HSE06 on r²SCAN geometries gives an O atom (bonded to 4 Zn; 2.73 Å from the defect) at an O vacancy holding two H (charge 0; as two H on metals; the missing O was bonded to 1 Ga and 3 Zn; nearest metals Ga at 1.8 Å, Zn at 2.1 Å, Zn at 2.2 Å, Zn at 3.1 Å and Zn at 3.2 Å) in amorphous gallium-zinc oxide (1:2 Ga:Zn) (remark: such values missed their lab check; a learned potential made the glass; includes a lasting rearrangement of the glass) a ¹⁷O NMR quadrupolar coupling parameter C_Q of -2.52 MHz. DFT-r2SCAN gives an In atom (bonded to 5 O; 3.94 Å from the defect) at interstitial H (charge +1; as a hydroxyl; nearest metals In at 2.6 Å, In at 2.7 Å, In at 2.8 Å, In at 2.9 Å and In at 2.9 Å) in amorphous In2O3 (remark: not checked against measurements; a learned potential made the glass; without the cell's charged background, about 0.2 eV higher per unit of positive charge; with the core hole its sign may differ) an In 1s XPS binding energy shift (initial-state approximation) referenced to the mean of all In sites in the defect-free film of 0.27 eV and an initial-state indium 1s core-electron binding energy minus that of the same atom without the defect of 0.14 eV. r²SCAN+rVV10 gives a surface Hf atom (bonded to 5 O and N, and to O of the adsorbate; 1.3 Å below the adsorbate-free surface's top heavy atom) beside intact adsorbed H2O2 on aminated monoclinic HfO2(001), with 3.8 bridging NH2 and 3.8 bridging OH per nm² (coverage 0.95 per nm²) (remark: the surface is metastable, as it has a lower form) a length of the shortest hafnium–oxygen bond of 2.02 angstrom, a longest Hf–O bond length of 2.22 angstrom, a Hf-N bond distance of 2.21 angstrom and a Hf–O bond length to the adsorbate of 2.42 angstrom. r²SCAN on HSE06 geometries predicts that Li(Ga) in 3C-gallium monophosphide (charge -1, spin 1/2, about C3v symmetry, nucleus: Ga with 4 P at 2.36 to 2.37 Å, 4.39 Å from the atom with the most spin, mean of 3 alike) has a Voronoi spin population of the atom of -0.001 electrons. RPBE//rev-vdW-DF2 predicts that the reaction Ir(MeCp)(chd)* → Ir(cyclo[C(CH2)CHCHCHCH])(chd)* + H* on Ir(111) precovered with 5.6 CO per nm² (1.61 nm² cell, chd: 1,3-cyclohexadiene) (remark: it binds differently on the clean surface) has a transition-state energy relative to that on the clean surface, both referenced to the gas phase of 0.75 eV. r²SCAN+rVV10 gives the reaction Ba(Me2amd)* + F* → Ba vacancy + BaF(Me2amd)(g) (Me2amd = N,N'-dimethylacetamidinate) at a top Ba atom (originally bonded to 7 F) on BaF2 (111) (1.48 nm² cell) (remark: not checked against measurements) an E_des of the etch product of 5.32 eV. r²SCAN+rVV10 gives a short-circuited capacitor of tetragonal P4mm PbZr0.5Ti0.5O3(001) with Co-terminated CoAl(001) electrodes (16 cation planes thick, ending in (Zr,Ti)O2 below and PbO above, ordered alloy, CsCl-type CoAl strained to fit the film, abrupt single-domain model) (remark: not checked against measurements; an energy is sensitive to spin) an energy per unit area for upward polarization relative to downward of 0.16 J m-2. HISS predicts that substitutional Zr on the Si site near the interface of orthorhombic Hf0.5Zr0.5O2(100) on amorphous SiO2 (1.5 Å into the amorphous SiO2 from interface 1, at a site bonded to 4 O) (remark: one site in one model; one charge is only metastable; the same calculation in HSE06 missed its lab check) has a (-1/-2) charge transition level above the VBM of orthorhombic Hf0.5Zr0.5O2 of 6.68 eV. HSE06 ΔSCF on r²SCAN geometries gives an In atom (with a share of the trapped electrons; neighbours O at 2.10, 2.19, 2.21, 2.34 and 2.50 Å; nearest metal In at 2.74 Å; 2.72 Å from the defect) at interstitial H (charge -1; as a hydroxyl; nearest metals In at 2.6 Å, In at 2.7 Å, In at 2.7 Å, In at 3.0 Å and In at 3.1 Å) in amorphous phase of In-Ga-Zn-O with 4:1:1 cation stoichiometry (remark: not checked against measurements; a learned potential made the glass; it may ionize in a larger cell; metals trap two of the electrons, and in HSE06 such forms are almost never as stable as charge +1; without the cell's charged background, about 0.2 eV higher per unit of positive charge) a ΔBE(In 3d) relative to the In mean in the defect-free film of -0.45 eV. DFT-PBEsol predicts that CoAl (space group Pm-3m) (in uniaxial strain normal to (111), lateral lattice held) (remark: not checked against measurements) has a theoretical strength in uniaxial strain, taken at the first true-stress peak of 33.7 GPa and an engineering tensile strain at peak stress of 27 %. rev-vdW-DF2 gives Me-amd adsorbed on Al-terminated NiAl(100) (Me-amd: N,N'-dimethylacetamidinate) a q_Bader(ads) of -2.41 e, a change in work function due to adsorption of one adsorbate per 1.0 nm² of -0.65 eV and a highest harmonic vibrational frequency of the adsorbate of 2997 1/cm. HSE06 on r²SCAN+rVV10 geometries predicts that Er-doped antipolar orthorhombic Pbca ZrO2 with 6.25% Er on the cation sites and 1.56% charge-compensating O vacancies on the O sites (clamped to the polar phase's (001) plane at -2% biaxial strain, in its own lowest orientation, one quasi-random Zr30Er2O63 cell) (remark: not checked against measurements) has a total energy difference with respect to the Pca2_1 ferroelectric film of -30.8 meV per formula unit. DFT-HSE06 predicts that the Ga(Si)–H(i) center in zinc-blende GeSi (an ordered alloy, charge -1, spin 1/2, about Cs symmetry, nucleus: Ga with 4 Ge at 2.40 to 2.41 Å, part of the defect, 4.36 Å from the atom with the most spin) (remark: this charge is never the stable one; probably depends on the cell's size; the isotropic part lacks core polarization) has a smallest-magnitude principal value of the ⁶⁹Ga hyperfine tensor of -4.57 MHz, a ⁶⁹Ga principal hyperfine coupling constant (second largest in magnitude) of -5.61 MHz and a ⁶⁹Ga principal hyperfine coupling constant (largest in magnitude) of -6.71 MHz. PBEsol ΔSCF on r²SCAN+rVV10 geometries gives an Al atom (bonded to 3 Cl, and to O of the surface) of intact adsorbed AlCl3 on bare α-quartz SiO2(0001), closed by siloxane bridges (coverage 0.70 per nm²) (remark: not checked against measurements) a ΔBE(Al 2p3/2) vs. gas-phase AlCl3 (reference Al bonded to 3 Cl) of -1.85 eV. HSE06 on r²SCAN geometries gives an O atom (bonded to 3 In; 3.97 Å from the defect) at interstitial H (charge -1; as a hydroxyl; nearest metals In at 2.6 Å, In at 2.6 Å, In at 2.7 Å, In at 2.8 Å and In at 3.1 Å) in amorphous phase of In-Ga-Zn-O with 10:1:1 cation stoichiometry (remark: such values missed their lab check; a learned potential made the glass; it may ionize in a larger cell; metals trap two of the electrons, and in HSE06 such forms are almost never as stable as charge +1) a ¹⁷O NMR quadrupolar coupling parameter C_Q of 5.57 MHz. r²SCAN + T-matrix and Boltzmann transport predicts that Cl(i) in 4H-carborundum (4H polytype, charge +1, no free-carrier scattering, 1e20 defects/cm³, averaged over directions) (remark: this method missed its lab check on dopants that give free carriers; the defect's scattering is probably a little low) has a κ_lat at 300 K with defect-induced IFC changes alone (defect mass set to zero) of 297 W m-1 K-1. r²SCAN+rVV10 gives S(As) in cubic Al4AsSb3 (space group P-43m) (an ordered alloy) a QTAIM charge of the S atom with the defect in the +1 charge state of -1.65 e. DD-r²SCAN predicts that Sr on Hf's site in HfZrO4 (space group Pc) (net spin 1 μB at charge +1 and 0 μB at charge 0) (remark: the same atoms are lower as another defect; from an extrapolated curve; such values missed their lab check) has a ΔE_rel at q = +1, initial geometry q = 0 of 1.27 eV and an electron–phonon coupling strength (Huang–Rhys factor) in charge state +1, from the geometry of charge state 0 of 33. LAK on r²SCAN geometries gives an In atom (bonded to 4 O; 3.73 Å from the defect) at interstitial H (charge -1; as H on metal; nearest metals In at 1.8 Å, In at 2.7 Å, Zn at 2.9 Å, In at 2.9 Å and Zn at 3.5 Å) in amorphous In-Zn oxide (In:Zn = 1:1) (remark: such values missed their lab check, which had only other elements; a learned potential made the glass; the structure isn't a minimum in HSE06; usually not the lowest form at this charge) an indium-115 quadrupolar coupling C_Q of 306 MHz. PBEsol ΔSCF on r²SCAN+rVV10 geometries gives a C atom (in C6H19N3OTa; bonded to 3 H and N; one of 6 alike) of the adsorbed product of the step O-Ta(NMe2)4* + H2O → O-Ta(NMe2)3(OH)* + HNMe2 (earlier: Ta(NMe2)5 binds at O-H and loses NMe2 as HNMe2) on hydroxylated hexagonal La2O3(0001), with 10.0 OH per nm² (coverage 0.83 per nm²) (remark: not checked against measurements; one of several forms of this termination; the surface is metastable, as it has a lower form; the product may have lower forms; a little less sure, as it converged slowly) a carbon 1s core-level binding-energy shift relative to C bonded to 3 H and N in gaseous Ta[N(CH3)2]5 of -1.48 eV. scalar-relativistic PBE0 gives an isolated neutral Lu–Lu atom pair (lowest electronic state found, spin-unrestricted) (remark: unlike r2SCAN's) a net number of unpaired electrons at 1.2 Å of 4, a net number of unpaired electrons at 1.8 Å of 0.00, a net number of unpaired electrons at 2 Å of 2 and a net number of unpaired electrons at 2.2 Å of 4. DFT-HSE06 gives the Ga(Al)–V(Al) center in α-aluminum(III) oxide (space group R-3c) (charge -2, spin 1/2, about C1 symmetry, nucleus: O with 3 Al at 1.77 to 1.85 Å, 2.71 Å from the atom with the most spin) a ¹⁷O HFC principal value Aii (lowest in magnitude) of -0.04 MHz, a principal component of A(¹⁷O) with the second-largest magnitude of -0.08 MHz, a largest-magnitude principal value of the ¹⁷O hyperfine tensor of -13.4 MHz and a core contribution to the ¹⁷O Fermi contact term of 3.36 MHz. HSE06 (relaxed in HSE06) predicts that interstitial H in amorphous In-Si-Zn oxide (In:Si:Zn = 3:1:2) (mean over samples, Fermi level at the conduction band minimum, against ½H2) (remark: a learned potential made the glass; the activation energy is too high, to judge by measurements on In-Ga-Zn oxides) has a ΔEf(min) + ΔEm(long-range) for charge state +1 of 0.29 eV. HSE06 on r²SCAN geometries predicts that an In atom (bonded to 5 O at 2.07 to 2.24 Å) in amorphous phase of In-Ga-Zn-O with 2:3:1 cation stoichiometry (defect-free, quenched sample 4) (remark: such values missed their lab check, which had only other elements; a learned potential made the glass) has an indium-115 quadrupolar coupling C_Q of 343 MHz.